Simulation summary

RPBE predicts that V_W on the bcc W(211) surface (larger supercell (165 sites), unreconstructed surface) (remark: not checked against measurements) has an E_form vs. bulk of 1.04 eV.
transition-state theory on ωB97M-V//r2SCAN+rVV10 gives tetrakis(tert-butoxo)hafnium adsorbed on a full inhibitor layer of acetylacetone (enol) (bound by Hacac + OH* → C5H7O2* + H2O; 3.3 per nm²), less one molecule per cell, on non-crystalline HfO2 with 6.7 surface OH groups per square nanometer (cell footprint 1.19 nm²) (remark: not checked against measurements; crowded by its periodic images; one patch of a glass that a learned potential made; with estimated vibrations) an Ea(molecular desorption, 250 °C) in the Arrhenius rate law of 0.95 eV, a decadic logarithm of the molecular desorption rate constant in s⁻¹ at 150 °C of 9.5 and a decadic logarithm of the molecular desorption rate constant in s⁻¹ at 250 °C of 11.7.
harmonic transition-state theory on optB88-vdW//rev-vdW-DF2 gives *CH2C + *O → *CHC + *OH on Ru(10-11) (remark: the same calculation in rev-vdW-DF2 missed its lab check on barriers) a log₁₀(k1/s⁻¹), forward step, per site with θ = 1 for each adsorbed reactant, T = 200 °C of 0.2, a log₁₀(k1/s⁻¹), forward step, per site with θ = 1 for each adsorbed reactant, T = 300 °C of 2.4, a log₁₀(k1/s⁻¹), forward step, per site with θ = 1 for each adsorbed reactant, T = 400 °C of 4.0 and a log10(k_rev/s⁻¹) at 300 °C, per site at unit coverages of 5.0.
r2SCAN+rVV10//rev-vdW-DF2 gives the reaction 53/3 CuAl2(s) + Cu(dmap)2(g) → 2/3 Al2O3(s) + 10/3 Al4C3(s) + 56/3 CuAl(s) + 2 AlN(s) + 12 H2(g) (dmap: 1-dimethylamino-2-propoxide) (remark: this method missed its lab check, putting depositions too far uphill) an electronic contribution to the reaction energy of -16.70 eV, a Gibbs free energy of reaction at 200 °C and 1 bar partial pressure of each gas of -24.45 eV, a Gibbs free energy of reaction at 300 °C and 1 bar partial pressure of each gas of -25.47 eV and a Gibbs free energy of reaction at 400 °C and 1 bar partial pressure of each gas of -26.52 eV.